DFT results

With LDA, we obtain for Ge_As in Cu5SnAs (P4/mmm) (1 in every 4 substituted) a density of states within about 0.4 eV of the Fermi energy of 0.286 states/eV per atom.

With HSE06, we obtain for Sc3Ir6Al2Ga19 (P1) (far pair) a density of states within about 0.4 eV of the Fermi energy of 0.353 states/eV per atom.

With HSEsol, we obtain for Zr5ScNbRh5 (P1) (well-separated dopants) a density of states within about 0.4 eV of the Fermi energy of 0.492 states/eV per atom.

With r2SCAN, we obtain for Al_Si in AuAg2SiSe4 (I-42m) (1 in every 4 substituted) a density of states within about 0.4 eV of the Fermi energy of 0.495 states/eV per atom.

Calculations on CaZn2 (P63/mmc) with HSE12 yield a density of states within about 0.4 eV of the Fermi energy of 0.342 states/eV per atom.

Calculations on FeCoAl (P3m1) with PBEsol yield a density of states within about 0.4 eV of the Fermi energy of 0.752 states/eV per atom, a spin polarisation of the electronic states near the Fermi level of 11.64 % and a highest spin moment of any atom of 2.506 μ_B.

With HSE06, we obtain for a neutral Pt vacancy (next to 2 Pt and 8 Ti) in Ti3Pt5 (P4/mmm) (32-atom cell) a density of states within about 0.4 eV of the Fermi energy of 0.370 states/eV per atom.

Calculations on Mn_Pd in HfPdCuIn (F-43m) (1 in every 8 substituted) with PBEsol yield a density of states within about 0.4 eV of the Fermi energy of 0.477 states/eV per atom, a spin polarisation of the electronic states near the Fermi level of -4.53 %, a total spin moment per cell of 1.022 μ_B and a highest spin moment of any atom of 1.142 μ_B.

Calculations on Zr_Ta (next to 8 Ta) in Ta7Mo5 (Cmmm) (1 in every 14 substituted) with PBEsol yield a density of states within about 0.4 eV of the Fermi energy of 0.856 states/eV per atom.

With HISS, we obtain for Nb_Mo in WMo2Cr (P4/mmm) (1 in every 16 substituted) a density of states within about 0.4 eV of the Fermi energy of 0.341 states/eV per atom.

With MGGAC, we obtain for neutral V_Pt (site 4 of 5) in MgHfPt14 (P4/mmm) (32-atom supercell) a density of states within about 0.4 eV of the Fermi energy of 0.896 states/eV per atom.

With HSE06, we obtain for Rh_Pd (site 1 of 7) in Pd14ZnAs (Amm2) (1 in every 28 substituted) a density of states within about 0.4 eV of the Fermi energy of 0.696 states/eV per atom.